With one-shot HSE06 on r²SCAN+rVV10 orbitals and geometries, we obtain for a free-standing (011) film of 8 cation layers cut from polar orthorhombic (Pca21) HfO2 (polar axis c, at +1.5% biaxial strain, bare) (remark: this method missed its lab check; it may have no barrier to the lower form; only metastable; the k-mesh can miss a band edge) an ionisation energy (from the bulk band edge, polarization's positive face) of 6.17 eV and an ionisation energy (from the bulk band edge, polarization's negative face) of 7.89 eV. Calculations on the carbon-depositing step CCCC* → CCC* + C* on aluminum-terminated Al3Ta(110) with harmonic transition-state theory on r²SCAN+rVV10//rev-vdW-DF2 (remark: the same calculation in rev-vdW-DF2 missed its lab check on barriers) yield a log10 of the forward rate constant in s⁻¹ (200 °C) of -1.1, a log10 of the forward rate constant in s⁻¹ (300 °C) of 1.5, a log10 of the forward rate constant in s⁻¹ (400 °C) of 3.3 and a log10 of the backward rate constant in s⁻¹ (300 °C, per site at unit coverages) of -5.9. With r²SCAN+rVV10 on rescaled PBEsol geometries, we obtain for the H adatom on the (111) surface of Cu (copper) in Fm-3m, cubic (H adsorbed in a threefold fcc hollow at the close-packed B step (triangular microfacet), coordinated to 2 edge and 1 terrace Cu, one adsorbate every 7.6 Å along the step, unreconstructed stepped (332) with 11.7 Å wide terraces) (remark: not checked against measurements; sensitive to the k-mesh) an energy relative to its best terrace site of -0.09 eV. Calculations on a 4-layer stack of InSe in AbbA CaaC AbbA BccB stacking (bottom-up stacking notation, uppercase anions) with optB86b-vdW (remark: not checked against measurements) yield a spacing between the facing atomic planes of layers 1 and 2 (from the bottom) of 3.013 Å, a spacing between the facing atomic planes of layers 2 and 3 (from the bottom) of 3.008 Å and a spacing between the facing atomic planes of layers 3 and 4 (from the bottom) of 3.012 Å. Calculations on SiMe2Cl2 adsorbed on hydroxylated monoclinic ZrO2(-111), with 4.5 bridging OH per nm² (coverage 0.75 per nm², intact) with r²SCAN+rVV10 (remark: partly dissociated, with a bond stretched by over 18%; at best metastable, as a reacted form is lower in r2SCAN+rVV10; a bond of the surface opens) yield a shortest bond from adsorbate Cl to surface Zr of 2.58 Å, a shortest bond from adsorbate Si to surface O of 1.86 Å, a shortest hydrogen bond (O-H···Cl, from the surface's H to the acceptor) of 2.17 Å, a largest change in Si-Cl bond length on adsorption of 0.377 Å and a largest change in Si-C bond length on adsorption of 0.077 Å. Calculations on the etch step (*O)2SiF(OH) + HF(g) + NH3(g) → (*O)SiF2(OH) + *OH + NH3(g) (HF breaking the Si-O back bond, with NH3 as the proton's relay) on amorphous SiO2 surface bearing 4.1 OH per square nanometre (initial first coordination shell of one Si: F at 1.59 Å and O at 1.59, 1.61, 1.63 Å, in-plane cell area 1.45 nm²) with transition-state theory on ωB97M-V//r²SCAN+rVV10 with a CCSD(T) cluster correction (remark: r2SCAN+rVV10 missed its lab check on barriers; one patch of a glass that a learned potential made; one site of one small amorphous model; the products lie above the transition state; the reference surface relaxed to a lower form; the surface is metastable, as it has a lower form) yield a log10 of the rate constant of crossing the barrier in s⁻¹ (from the adsorbed state, 25 °C) of 3.9, a log10 of the rate constant of crossing the barrier in s⁻¹ (from the adsorbed state, 250 °C) of 7.5 and a log10 of the rate constant of crossing the barrier in s⁻¹ (from the adsorbed state, 600 °C) of 9.5. With r2SCAN, we obtain for gallium-site manganese (Mn_Ga) in zinc blende gallium(III) phosphide (ground-state structure at each charge state q) (remark: not checked against measurements) a transition level above valence band (0/-1) of 0.27 eV, a pressure coefficient of the transition level's height above the valence band (0/-1) of 10 meV/GPa and a pressure coefficient of the transition level's depth below the conduction band (0/-1) of -29 meV/GPa. In experiments on GaP (F-43m), the defect level above the valence band is 400 meV (for Mn, acceptor, Ga site). With scalar-relativistic r²SCAN, we obtain for the S–Ta pair (neutral atoms, isolated) (pair potential normalized to the Coulomb repulsion of the bare nuclei, lowest electronic state obtained) (remark: not checked against measurements; lacks spin-orbit coupling, which matters here) a screening function (0.9 Å apart) of 0.0106, a screening function (1 Å apart) of 0.00734, a screening function (1.1 Å apart) of 0.00511, a screening function (1.2 Å apart) of 0.00352, a screening function (1.3 Å apart) of 0.00237 and a screening function (1.4 Å apart) of 0.00145. With r2SCAN, we obtain for Ru-for-Ni substitution at the Σ5 (310)[001] symmetric tilt grain boundary in NiAl of CsCl type (substitutional at a Ni site 2.0 Å from the GB plane, one solute per 0.78 nm²) (remark: not checked against measurements) a segregation energy from a substitutional site in bulk NiAl (negative if bound) of 0.02 eV. Calculations on an In atom (bonded to 6 O; 3.66 Å from the defect) at interstitial H (charge +1; as a hydroxyl; nearest metals Ga at 2.4 Å, In at 2.5 Å, In at 2.7 Å, In at 2.9 Å and In at 3.0 Å) in non-crystalline InGaZnO4 with r2SCAN (remark: such values missed their lab check, which had only other elements; a learned potential made the glass) yield a quadrupole coupling C_Q of ¹¹⁵In of 166 MHz and a field-gradient asymmetry η of 0.35. Calculations on an N dangling bond (backed by three Si) with added H near the interface of Si3N4 on Si(111) (z = 5.1 Å into amorphous Si3N4, with z = 0 at interface 1) with HSE06 (remark: one site in one model) yield a net spin moment (charge state 0) of 0.00 μB. With PBEsol, we obtain for an F interstitial at the Σ5 (210)/[001] symmetric tilt GB in Cu3Au-type Al3Sc (solute concentration at the boundary of 1 atom/1.12 nm²) (remark: not checked against measurements) a Rice-Wang change in the work of separation per solute atom (negative if embrittling) (solute at its most stable site on either fracture surface) of -1.44 eV. Calculations on the reaction N-H* + HfCp2Cl2 → N-Hf(C5H5)2Cl* + HCl (HfCp2Cl2 = dichlorobis(cyclopentadienyl)hafnium) on AlN(0001) with 3/4 ML NH2 and 1/4 ML NH3 on the top-layer Al atoms (A = 1.00 nm² per cell) with r²SCAN+rVV10 (remark: not checked against measurements; crowded by its periodic images; the polar slab has an unscreened field) yield a reaction energy (from the separated reactants to the separated products) of 1.49 eV. Calculations on vacancy-compensated Ca-doped Pca2₁ ZrO2, Ca on 3.12% of cation sites and vacancies on 1.56% of O sites (epitaxially strained to the (001) plane of the polar phase at -1% biaxial strain, in its own lowest-energy orientation, single Zr31CaO63 SQS) with r2SCAN (remark: not checked against measurements) yield an energy relative to the polar Pca21 film of 0.0 meV per formula unit. Calculations on the perovskite compound BaTiO3 ((110) film at -2% biaxial strain, space group Amm2, pseudocubic axes a ≤ b, single domain at 0 K and fixed strain) with LDA (remark: the same calculation in r2SCAN+rVV10 missed its lab check; the field probably drives it into or near another form; the cell is polar, so this may be a frozen ferroelectric's response; r2SCAN+rVV10 missed a lab check of how strain shifts anatase's soft mode) yield a polarization induced by 1 MV/cm (normal to the film, in the softer sense) of 8.65 μC/cm² and an energy density stored at 1 MV/cm (normal to the film, in the softer sense) of 5.12 J/cm³. Calculations on a free-standing 0.57 nm diameter [110] nanowire of RhAl in Pm-3m (8 atoms per repeat, as Al4Rh4, 300 K, current along the wire) with PBEsol + non-self-consistent spin-orbit coupling on rescaled r²SCAN geometries (remark: not checked against measurements) yield a ballistic conductance (Fermi level shifted by -0.2 eV) of 3.50 G₀, a ballistic conductance (Fermi level shifted by -0.1 eV) of 4.17 G₀, a ballistic conductance (Fermi level shifted by +0.1 eV) of 3.85 G₀ and a ballistic conductance (Fermi level shifted by +0.2 eV) of 4.02 G₀. With B2GP-PLYP-D3(BJ)//ωB97X-D3(BJ), we obtain for the gas-phase dissociative electron attachment e⁻ + Zn(allyl)Me → Zn(allyl)⁻ + CH3 (remark: not checked against measurements) a thermochemical threshold energy at 0 K of 1.80 eV. With r2SCAN, we obtain for a Zn atom (neighbours O at 1.95, 1.98, 2.01 and 2.06 Å; H at 1.88 Å; nearest metal Zn at 2.87 Å; 1.88 Å from the defect) at interstitial H (charge 0; as H on metal; nearest metals Zn at 1.8 Å, Zn at 1.9 Å, Zn at 2.6 Å, Ga at 2.6 Å and Zn at 3.0 Å) in amorphous In-Ga-Zn-O (In:Ga:Zn = 2:1:3) (remark: a learned potential made the glass; the structure isn't a minimum in HSE06; the isotropic part lacks core polarization; this form is never the stable one in HSE06) an isotropic ⁶⁷Zn hyperfine coupling of -35.0 MHz, a principal ⁶⁷Zn hyperfine value (smallest in size) of -23.2 MHz, a principal ⁶⁷Zn hyperfine value (middle in size) of -37.5 MHz and a principal ⁶⁷Zn hyperfine value (largest in size) of -44.4 MHz. Calculations on the aqueous-phase ligand exchange [Fe(CN)2(H2O)4] + CN⁻ ⇌ [Fe(CN)3(H2O)3]⁻ + H2O (ligand, in any protonation state: cyanide) with r²SCAN-D4/SMD//B3LYP-D4 with 12 explicit outer waters (remark: the same calculation in ωB97M-V/SMD missed its lab check; the method's mean absolute error on like measurements is 1.9 log units; a species may have a lower form) yield a log10 of the binding constant at 25 °C of 5.2. With HSE06, we obtain for magnesium at an interstitial site (Mg_i) in B3 aluminium phosphide a distance from the Mg atom to its nearest neighbour, P (charge +2) of 2.42 Å. Calculations on the Mo–Pd pair (neutral atoms, isolated) (lowest unrestricted SCF solution located) with scalar-relativistic MP2 (remark: less sure, as one determinant describes the pair poorly; unlike r2SCAN's) yield a net number of unpaired spins (2.2 Å apart) of 6. Calculations on the etch step (*N)3Si(NH2) + HCl(g) → (*N)2SiCl(NH2) + *NH (HCl breaking the Si-N back bond) on NH2/NH-terminated a-Si3N4 (4.3 NH2 nm⁻², 4.3 NH nm⁻²) (at the Si atom initially coordinated to four N atoms at 1.72, 1.75, 1.77 and 1.77 Å, breaking the 1.77 Å bond, 1.16 nm² supercell) with HSE06-D3(BJ)//r²SCAN+rVV10 (remark: its edge-sharing tetrahedra may be unusually reactive; one patch of a glass that a learned potential made; one site of one small amorphous model; the surface is metastable, as it has a lower form) yield a calculated gap of the thin slab with its surface states (after the step, with any gaseous product gone) of 4.55 eV, a highest occupied level of the slab (after the step, with any gaseous product gone, relative to vacuum) of -5.44 eV and a lowest unoccupied level of the slab (after the step, with any gaseous product gone, relative to vacuum) of -0.89 eV. With rev-vdW-DF2, we obtain for the reaction NiCp2* → Ni(cyclo[CCHCHCHCH])(Cp)* + H* on Ni/Si-terminated NiSi(111) precovered with 2.6 Si per nm² (in-plane cell area 1.54 nm²) (remark: this method missed its lab check on clean surfaces' barriers) an activation barrier from the adsorbed reactant of 1.19 eV, an energy of the transition state relative to the gas-phase reactant of -0.44 eV and an energy of the transition state less that on the clean surface, both relative to the gas of 0.49 eV. With RPBE//rev-vdW-DF2, we obtain for the elementary step *RhO(Me-amd) → *RhO + *Me-amd on Rh(111) (Me-amd: N,N'-dimethylacetamidinate) an activation barrier from the adsorbed reactant of 0.33 eV.